With DFT (r2SCAN), we obtain for CCrHf (space group P3m1, trigonal) a density of states within about 0.2 eV of the Fermi level of 0.550 states/eV per atom, a mean Fermi velocity of 3.003 10⁵ m/s, a spin polarisation near the Fermi level of -23.77 % and a largest spin moment on one atom of 1.915 μB.
With DFT (LDA), we obtain for C₃GeSn₄ (space group P3m1, trigonal) ((112̄0) biaxial strain, ε = -1.5%) a volume of 17 Å³ per atom.
Calculations on GeSiSn (space group Cm, monoclinic) ((100) biaxial strain, ε = +0.8%) with DFT-PBE yield a lowest optical phonon at the zone centre (negative if imaginary) of 60.64 cm⁻¹.
With EAM (force field), we obtain for Ag₂AlCu₂ (space group Immm, orthorhombic) ((100) biaxial strain, ε = -1.2%) an energy relative to the unstrained cell of 2.472 meV/atom and a mean in-plane stress, positive in tension of -2.164 GPa.
Calculations on HfO₆Zr₂ (space group I4/mmm, tetragonal) with DFT-PBE yield a lattice constant a of 3.611 Å, a lattice constant c of 15.32 Å, a density of 7.595 g/cm³, a mean distance to the nearest neighbour of 2.209 Å, a shortest distance from O to its first shell of neighbours of 2.205 Å and a longest distance from O to its first shell of neighbours of 2.216 Å.
With GFN1-xTB (tight binding), we obtain for InGaN2 (space group P3m1) (-0.75% uniaxial strain along [1-100]) (remark: without LO-TO splitting) a top optical phonon of 467 cm⁻¹.
Calculations on ordered Hf₀.₅Zr₀.₅Si (space group P2₁/m, monoclinic) ((001) biaxial strain, ε = +0.5%) with CHGNet 0.3.0 (machine-learned potential) yield a volume of 18 Å³ per atom.
With DFT-PBEsol, we obtain for Mg₂O₆TiZr (space group I4mm, tetragonal) an energy of formation of -2.8 eV per atom.
Calculations on NaZn2Ta3O10 (space group P4/mmm) with DFT-PBE yield an energy of formation of -2.1 eV per atom.
With MACE-MPA-0 (machine-learned potential), we obtain for ordered In₀.₇₅Ga₀.₂₅Sb (space group Cm, monoclinic) a shear modulus (Hill average) of 19.77 GPa, a Young's modulus (Hill average) of 51.26 GPa, a Poisson's ratio (Hill average) of 0.297, a Vickers hardness (empirical estimate) of 2.985 GPa, a longitudinal speed of sound in a polycrystal of 3.548 km/s and a transverse speed of sound in a polycrystal of 1.907 km/s.
With PET-OMat-S (machine-learned potential), we obtain for AlAs₃Ga₂ (space group Imm2, orthorhombic) (+4.5% biaxial strain in (001), no Poisson relaxation) (remark: without LO-TO splitting) a top optical phonon of 309 cm⁻¹.
With DFT-PBE, we obtain for ordered Cd₀.₂₅Zn₀.₇₅O (space group Cm, monoclinic) a mean electron mass of 0.08 electron masses.